DFT results

1. Y2Pd12As7 [No. 147]: r²SCAN mean Bader basin volume V_Bader of Y 15.8 Å3, mean Bader basin volume V_Bader of Pd 17.0 Å3, mean Bader basin volume V_Bader of As 17.0 Å3
2. C22H10Br2F4 [No. 2]: r2SCAN+rVV10 mean Bader basin volume V_Bader of C 10.0 Å3, mean Bader basin volume V_Bader of H 6.7 Å3, mean Bader basin volume V_Bader of Br 34.0 Å3, mean Bader basin volume V_Bader of F 15.9 Å3